Q: What does GGA-PBEsol give for a free-standing 2D crystal of MoReS2Se2 (under an in-plane biaxial strain of +0.75%) (remark: doubtful)?
A: The workfunction is 4.09 eV.

Q: What does GGA-PBE give for a free-standing 2D crystal of MoReS4 (under an in-plane biaxial strain of -1.6%)?
A: The workfunction is 4.49 eV.

Task: estimate the rev-vdW-DF2 result for a free-standing 2D crystal of GeSb2Se4 (under an in-plane biaxial strain of +2.4%) (remark: doubtful).
Answer: workfunction 5.23 eV

Task: estimate the GGA-PBE result for a free-standing 2D crystal of ScInNb2S4Se4 (under an in-plane biaxial strain of +2%).
Answer: workfunction 5.49 eV